| Compound | Symmetry | Theory | Result |
|---|---|---|---|
| monoclinic Ca₂Cu₂Sn | C2/c | r²SCAN | total DOS at the Fermi energy calculated with SOC 0.25 per eV per atom |
| half-Heusler HoPdBi | - | r²SCAN | total DOS at the Fermi energy calculated with SOC 0.015 per eV per atom |
| tetragonal Y₃IrAu₂ | P4/mmm | r²SCAN | total DOS at the Fermi energy calculated with SOC 0.57 per eV per atom |
| monoclinic Pu₂Br₅ | P2₁/m | r2SCAN+rVV10 | total DOS at the Fermi energy calculated with SOC 1.19 per eV per atom |
| triclinic Rb₂K₄AuO | P1 | r²SCAN | total DOS at the Fermi energy calculated with SOC 0.41 per eV per atom |
| monoclinic Sn₃Sb₂Se | P2₁/c | r2SCAN+rVV10 | total DOS at the Fermi energy calculated with SOC 0.44 per eV per atom |
| HfRh3B | Pm-3m | r²SCAN | total DOS at the Fermi energy calculated with SOC 0.009 per eV per atom; cohesive energy with SOC 6.41 eV per atom |
| PdTeI | P42/mmc | r2SCAN+rVV10 | total DOS at the Fermi energy calculated with SOC 0.32 per eV per atom |
| monoclinic Ag₅Au₄In | C2/m | r²SCAN | total DOS at the Fermi energy calculated with SOC 0.25 per eV per atom |
| cubic HfPtAuZn | F-43m | r²SCAN | total DOS at the Fermi energy calculated with SOC 0.45 per eV per atom |
| hexagonal La₃Pt₁₃B₂ | P6/mmm | r²SCAN | total DOS at the Fermi energy calculated with SOC 0.67 per eV per atom; cohesive energy with SOC 5.87 eV per atom |
| orthorhombic LiPaZrSe₄ | Imma | r2SCAN+rVV10 | total DOS at the Fermi energy calculated with SOC 0.57 per eV per atom |